Computed values

SrCeI4 (space group C2/c), (010) surface, ending in 2 I over Sr by r2SCAN → sphere-integrated magnetisation of the outermost cerium atoms 1.46 μB